Computed values

Formula & Space group & System & Functional & Remark & Result & measured \\
\hline
Zr6RuInSi & P-6 & - & LDA & - & volume 19.7 Å³/atom & - \\
VGe2 & I4/mmm & (100) surface, 6.5 Å film & HSE06 & - & density of states within about 0.2 eV of the Fermi level 0.429 states/eV per atom & - \\
orthorhombic Pt₂B (010) & Fddd & t_film = 4.3 Å & r2SCAN & - & mean distance to the nearest neighbour 2.122 Å; distance between the film's outermost nuclei 2.540 Å; shortest distance between two atoms 2.101 Å & - \\
monoclinic V₃PtN (100) & C2/m & t_film = 17.6 Å & HSE03 & - & work function 4.88 eV & - \\
PtPdF5 & C2/c & neutral Cu interstitial, 28-atom cell, from the pure elements & AM05 & doubtful: it includes the strain energy of another functional's geometry & defect formation energy 0.30 eV & - \\
hexagonal lanthanum yttriate (LaYO₃) & P6̄m2 & - & HSE06 & - & volume 20.5 Å³/atom & - \\
FrCu3S2 & P-3m1 & Ag substituting for Cu, 1 in 18 & PBEsol & - & theoretical widest gap near the Fermi level 1.531 eV; theoretical gap between filled and empty levels 1.531 eV & - \\
monoclinic Ag₂CdSiS₃Te & Cm & - & TM & - & mean electron mass 0.17 m_e & - \\
cubic Fe₇InN₂ & Fm3̄m & phosphorus-for-nitrogen substitution (PN), 1-in-8 replacement & PBEsol+DMFT & - & largest lasting moment of a d shell in the paramagnet 2.733 μB; largest instantaneous moment of a d shell 2.885 μB & - \\
MnRuIn2Sn2 & P4212 & - & MACE-MPA-0 (machine-learned potential) & - & energy of formation -0.07 eV/atom & - \\
tetragonal TiRhPtZn (100) & I4̄m2 & t_film = 8.0 Å & HSE06 & - & theoretical band gap 0.00 eV & - \\
hexagonal BaRh₃Ge₂ & P6/mmm & arsenic-for-germanium substitution (AsGe), 1-in-12 replacement & r²SCAN+SOC & doubtful: it includes the strain energy of another functional's geometry & substitution energy -0.17 eV & - \\
orthorhombic Pt₄Zn₂InGa & Amm2 & - & PET-OMAD-S (machine-learned potential) & doubtful: the cell and its end members may not have kept one structure & energy of mixing from Pt4Zn3Ga and Pt4In3Ga in the I4/mmm structure 29.09 meV/atom & - \\
orthorhombic Sc₆FeZn₅ (001) & Immm & t_film = 20.6 Å & HSE06 & - & work function 3.79 eV & - \\
orthorhombic NaLiY₂F₈ & Cmcm & chlorine-for-fluorine substitution (ClF) (next to 1 Na and 2 Y), 1-in-16 replacement & HSE06 & - & substitution energy 2.89 eV & - \\
orthorhombic Ga₆AlAsSb₆ & Imm2 & - & r2SCAN & - & lattice constant a 4.295 Å; lattice constant b 30.04 Å; lattice constant c 6.061 Å & - \\
ZrPd2Si2 & I4/mmm & Ge substituting for Si, 1 in 10 & LDA & - & density of states within about 0.4 eV of the Fermi level 0.514 states/eV per atom & - \\
trigonal NiAuAgIn₂ (112̄0) & P3m1 & t_film = 8.8 Å & MS1 & doubtful & density of states within about 0.2 eV of the Fermi level 0.488 states/eV per atom & - \\
Ba2AuP & R3m & - & SevenNet-0 (machine-learned potential) & - & energy of formation -0.93 eV/atom & - \\
BaSrZn2Sn2 & P-3m1 & (11-20) surface, 9.2 Å film & r2SCAN & doubtful: the cells may differ in a second way, such as a distortion that only some of them made, so their differences needn't come from the stated change & electron affinity 3.12 eV & - \\
MgGeP2 & Fdd2 & - & LDA & - & theoretical band gap 1.25 eV & MgGeP2 (sphalerite, F-43m): band gap 2.0 eV \\
monoclinic Cs₂CaZn₂SeS₃ & Cm & - & HSE06 & - & mean distance from S to its nearest neighbour 2.340 Å; mean distance from Se to its nearest neighbour 2.525 Å & - \\
monoclinic Co₂TeO₃Cl₂ & P2₁/m & - & HSE06 & - & net moment 0.75 μB/atom & - \\
orthorhombic Y₃RuO₇ & C222₁ & zirconium-for-yttrium substitution (ZrY) (6-fold site), 1-in-12 replacement & MACE-MPA-0 (machine-learned potential) & not the ground state & substitution energy -0.36 eV & - \\